{"compound": "lanthanum hafnium antimonide La3HfSb5", "space_group": "P63/mcm", "method": "r²SCAN+rVV10", "band center ε_5s − E_F of occupied Sb states [eV]": -9.20, "n(Sb 5p) per atom summed over filled states": 3.5, "band center ε_5p − E_F of occupied Sb states [eV]": -2.44}
{"compound": "rubidium actinium tin sulfide RbAcSnS3", "space_group": "P21/m", "method": "r²SCAN+rVV10", "m_h* along b [m_e]": 0.44, "hole effective mass at 6° from [101] [m_e]": 15}
{"compound": "Pt4Y2Ge3Si", "space_group": "P-4m2", "method": "r²SCAN", "density of states at the Fermi energy [per eV per atom]": 0.46}
{"compound": "lanthanum silver bromide LaAg2Br5", "space_group": "C2/c", "method": "r²SCAN+rVV10", "formation energy per atom [eV atom⁻¹]": -1.29}
{"compound": "sodium tungsten molybdenum oxide Na2WMoO6", "space_group": "P21/c", "method": "r²SCAN+U", "electron effective mass perpendicular to the ab plane [m_e]": 0.41, "electron effective mass along b [m_e]": 0.75, "electron effective mass along [100] [m_e]": 0.77}
{"compound": "Zn2MoO4(SeO3)", "space_group": "P21", "method": "r²SCAN", "elastic stiffness constant C11 [GPa]": 116, "elastic stiffness constant C12 [GPa]": 35.5, "elastic stiffness constant C13 [GPa]": 46.2, "elastic stiffness constant C22 [GPa]": 52.5, "elastic stiffness constant C23 [GPa]": 31.8, "elastic stiffness constant C33 [GPa]": 66.3}
{"compound": "Ba-In-Al compound Ba3In2Al3", "space_group": "P63/mmc", "method": "r²SCAN", "mean Bader basin volume V_Bader of Ba [Å³]": 30.3, "mean Bader basin volume V_Bader of In [Å³]": 40.7, "mean Bader basin volume V_Bader of Al [Å³]": 25.1}
{"compound": "hexagonal lanthanum(III) bromide", "method": "r²SCAN+rVV10 shifted to the HSE06 gap", "photon energy at which the direct absorption coefficient reaches 1 μm⁻¹ [eV]": 4.73, "calculated energy difference ΔE (absorption onset minus band gap) [eV]": 0.09, "photon energy at which the direct absorption coefficient reaches 10 μm⁻¹ [eV]": 4.83, "589 nm absorption coefficient due to k-conserving transitions [per μm]": 0.00, "photovoltaic efficiency limit of a 0.5 μm film from direct optical transitions [%]": 0.0}
{"compound": "Ti-V-Fe compound Ti8V2Fe", "space_group": "C2/m", "method": "r²SCAN", "average net Bader charge per Ti atom [e]": 0.54, "average net Bader charge per V atom [e]": -0.98, "average net Bader charge per Fe atom [e]": -2.37}
{"compound": "neptunium americium oxide NpAm2O6", "space_group": "P-3m1", "method": "r²SCAN+U", "n(Np 6d) per atom summed over filled states": 1.4, "band center ε_6d − E_F of occupied Np states [eV]": -4.48, "n(Np 5f) per atom summed over filled states": 3.7, "band center ε_5f − E_F of occupied Np states [eV]": -1.29, "n(Am 6d) per atom summed over filled states": 1.2, "band center ε_6d − E_F of occupied Am states [eV]": -4.29}
{"compound": "nickel niobate", "space_group": "P-1", "method": "HSE06", "maximum absolute local magnetic moment on Ni (atomic-sphere integration) [μ_B]": 1.71}
{"compound": "Ti-V-Al compound Ti2V2Al", "space_group": "C2/m", "method": "r²SCAN", "plasma energy [eV]": 2.28, "RMS Fermi velocity [×10⁵ m/s]": 2.47, "figure of merit ρ_0λ [×10⁻¹⁶ Ω m²]": 24.7, "smallest principal plasma frequency [eV]": 1.81, "maximum plasma frequency [eV]": 2.68, "resistivity × MFP along the best axis [×10⁻¹⁶ Ω m²]": 18.4}